[r2SCAN] tetragonal LaNiRhSbP (P4/nmm), (001) face, terminated by La over Rh and, on the other side, terminated by Sb over 2 Ni: average surface formation energy = 1.49 J/m^2, half the trace of the mean surface stress tensor (tensile positive) = -0.3 N/m
[r2SCAN+rVV10 with HSE06 band edges] monoclinic HgCd2Se3 (Cc), Li at the Hg position: ε(0/-) − Ev = 0.04 eV, Ec − ε(0/-) = 0.90 eV